the reaction TiCpCl3* + H* → TiCl3* + CpH* on Si/Ti-terminated C54-TiSi2(131) (axes a < b < c) by r2SCAN+rVV10//rev-vdW-DF2 (remark: this method puts whole depositions too far uphill) => reaction energy at infinite separation of the adsorbed species -0.80 eV
otherwise clean Si(001)-2×1, with its top layer of Ge, reaction Ge2H5* → GeH2* + GeH3* (decomposition of an adsorbed fragment; the group's GeH3 moves to a surface Ge atom that is three or more bonds from its site, and its Ge atom bonds to a surface Ge atom that is bonded to its site) at the two atoms of one dimer (Ge-Ge2H5 and Ge-H), 2.36 nm² cell by HSE06-D3(BJ)//r2SCAN+rVV10 (remark: not checked against measurements; the reference surface relaxed to a lower form) => E_rxn to the product, at the best site located -0.39 eV
H-terminated GaN(0001̄) apart from the reaction site, reaction C2H5* + H* → C2H6(g) (recombinative desorption) at two neighbouring top atoms (N-C2H5 and N-H), fractional H surface coverage 0.75, slab supercell with 1.05 nm² surface area per side by RPBE//r2SCAN+rVV10 (remark: not checked against measurements) => energy of reaction to the separated products 3.04 eV
elementary step SiHOC(CH₃)(CHC(CH₃)(O))* → SiOC(CH₃)(CHC(CH₃)(O))* + H* over the Ir(100) slab by r2SCAN+rVV10//rev-vdW-DF2 (remark: not checked against measurements) => reaction energy at infinite separation of the adsorbed species -0.51 eV
AlH(dmap)* dissociation to AlH* + dmap* on Ni(111), dmap: 1-dimethylamino-2-propoxide by optB88-vdW//rev-vdW-DF2 (remark: this method puts whole depositions too far uphill) => reaction energy at infinite separation of the adsorbed species -0.27 eV
AlHI* dissociation to AlH* + I* on the (110) face of Al-terminated D0₂₃ (ZrAl3-type) ZrAl₃ by RPBE//rev-vdW-DF2 (remark: this method puts whole depositions too far uphill) => reaction energy at infinite separation of the adsorbed species -0.10 eV
Si₂H₆* → SiH₃SiH₂* + H* on Ni/Si-terminated NiSi(111) with 1.9 Cp/nm² preadsorbed, 1.54 nm² surface supercell by r2SCAN+rVV10//rev-vdW-DF2 (remark: not checked against measurements) => reaction energy at infinite separation of the adsorbed species -1.47 eV
H-terminated Si(001)-(2×1) under −1.5% in-plane strain, reaction H* + H* → H2(g) (recombinative desorption; both atoms leave one Si atom) with both atoms from the first of two neighbouring top atoms that aren't dimerised (SiH-H and SiH-H), surface cell area 2.29 nm² by ωB97M-V//r2SCAN+rVV10 with a CCSD(T) cluster correction (remark: not checked against measurements) => ΔE_rxn (adsorbed products, before desorption) 2.12 eV
densified a-SiO₂, reaction Si-O + HCl → Si-Cl + H-O of one molecule with one Si-O bond, for one 1.65 Å Si–O bond chosen for its low-energy transition state, attacked Si coordinated by 4 O, leaving O by 2 Si, Si–O–Si angle 116° by r2SCAN on r2SCAN+rVV10 geometries (remark: the same calculation in r2SCAN+rVV10 missed its lab check on reaction energies; the glass is a bond-switching model) => E(product) − E(empty glass) − E(free molecule) 0.67 eV
H₂* + Cl* → HCl* + H* at the (110) facet of CoAl terminated by both Al and Co, with 7.7 Cl per nm² already preadsorbed, 0.91 nm² surface supercell by optB88-vdW//rev-vdW-DF2 (remark: not checked against measurements; it may split as it lands) => reaction energy at infinite separation of the adsorbed species 0.37 eV
ScF3(100) at its fivefold site, ligand transfer F* + BCl3 → Cl* + BFCl2, which hands Cl to a top Sc atom (originally bonded to 5 F; already with 2 Cl in place of as many F), 1.62 nm² cell by HSE06-D3(BJ)//r2SCAN+rVV10 (remark: not checked against measurements; other bonds change too) => energy of the separated products relative to the separated reactants -0.71 eV, reaction energy from the separated reactants to the adsorbed products, before desorption -1.96 eV, energy of the desorbed gaseous product relative to its adsorbed state 1.25 eV
amorphous ZrO₂ network, reaction Zr-O + H2S → Zr-SH + H-O of one molecule with one Zr-O bond, on average for 3 bonds taken as representative by r2SCAN+rVV10 (remark: this method missed its lab check on reaction energies; a learned potential made the glass; the search is unsure in glasses with a metal; many such bonds gave no path; at some sites the attacked bond doesn't fully break) => E(product) − E(empty glass) − E(free molecule) 1.26 eV
reaction Ta((CH3)3CN)(N(CH3)2)(NH2)* → Ta((CH3)3CN)(HN(CH3)2)(NH)* on N-terminated ε-TaN(10-11) by optB88-vdW//rev-vdW-DF2 (remark: this method puts whole depositions too far uphill) => reaction energy at infinite separation of the adsorbed species 0.13 eV
surface reaction HCHO_ads → CH₂_ads + O_ads on Ru(0001) with 5.9 × 10¹⁴ cm⁻² of preadsorbed Cl, 1.02 nm² surface supercell by RPBE//rev-vdW-DF2 (remark: not checked against measurements) => reaction energy at infinite separation of the adsorbed species -0.82 eV
bare tetragonal W2N(001), of the β-Mo2N type, etch step HBr(g) → Br (on 2 W) + H (on 1 W) (HBr splitting its H-Br bond, starting over W and N), surface unit cell of 1.46 nm² by r2SCAN+rVV10 (remark: not checked against measurements; the surface is metastable, as it has a lower form) => energy of reaction, separated reactants to product -3.16 eV
dissociation of adsorbed Hf(NH₃)Br₃ into adsorbed Hf(NH₃)Br₂ and Br on the Hf/N-terminated HfN(100) surface by r2SCAN+rVV10//rev-vdW-DF2 (remark: this method puts whole depositions too far uphill) => reaction energy at infinite separation of the adsorbed species -0.04 eV
hydroxylated anatase TiO₂(001) with 4.7 terminal OH/nm², reaction O-H* + Ti(OEt)4 → O-Ti(OEt)3* + EtOH (first ligand exchange), surface cell area 1.28 nm² by RPBE//r2SCAN+rVV10 (remark: not checked against measurements; the path is probably at a poor site) => reaction energy from separated reactants to adsorbed products, before desorption 0.56 eV
the reaction CCCHCHCO* → CCHCHCC* + O* on Rh(100) by rev-vdW-DF2 (remark: not checked against measurements) => reaction energy at infinite separation of the adsorbed species 0.48 eV
HfO₂(1̄11) (monoclinic, fluorinated surface, 18.3 F/nm²), etch step *HfF4 + *O + HF(g) + H2O(g) → *HfF4-F + *O-H + H2O(g) (HF splitting its H-F bond over HfF4 and O, with H2O as the proton's relay), initial first coordination shell of one Hf: O at 1.96, 1.98, 2.22 Å and F at 2.01, 2.05, 2.14, 2.34 Å, in-plane cell area 1.31 nm² by RPBE//r2SCAN+rVV10 (remark: not checked against measurements; an adsorbed atom ends beneath the surface; other bonds change too; the surface is metastable, as it has a lower form) => minimum ΔE_rxn over the sites sampled (separated reactants → separated products) -0.26 eV
clean InN(0001)-2×2 with In adatoms, reaction N2H4(g) → N2H3* + H* (dissociative adsorption; N2H3 goes to the In rest atom and H to the In adatom) at an adatom and the nearest rest atom (bare In and bare In), 1.30 nm² cell by rev-vdW-DF2//r2SCAN+rVV10 (remark: not checked against measurements; its electronic state is in doubt) => product energy referenced to the separated reactants -0.93 eV
the reaction Ni(dmap)2* → Ni(CH3N(CH3)CH2C(CH3)O)(dmap)* + H* on Al-terminated Ni2Al3(10-11), dmap: 1-dimethylamino-2-propoxide by r2SCAN+rVV10//rev-vdW-DF2 (remark: this method puts whole depositions too far uphill; a bond is so stretched that an adsorbate may be little more than its pieces) => reaction energy at infinite separation of the adsorbed species 0.25 eV
the reaction SiH3Cl* → SiH3* + Cl* on Si-terminated Mo3Si(110) precovered with 8.9 Cl per nm², 1.35 nm² cell by RPBE//rev-vdW-DF2 (remark: not checked against measurements; the layer rearranges into a higher form than its reference, and a lower one may exist) => reaction energy at infinite separation of the adsorbed species 3.11 eV
fluorinated α-Al₂O₃(0001) with 10.2 F/nm², ligand transfer F* + AlCl(CH3)2 → CH3* + AlFCl(CH3), which hands CH3 to a top Al atom (originally bonded to 2 O and 2 F; already with 2 CH3 in place of as many F), surface unit cell of 1.37 nm² by r2SCAN+rVV10 (remark: not checked against measurements; a state may be metastable; the starting surface has a lower form) => overall reaction energy for the lowest-energy surface structure found, separated reactants to separated products 1.37 eV
reaction Ru(acac)2(CO)* → Ru(acac)(CO)* + acac* on Al/Ru-terminated RuAl(110), acac: acetylacetonate by rev-vdW-DF2 (remark: this method puts whole depositions too far uphill) => reaction energy at infinite separation of the adsorbed species -0.56 eV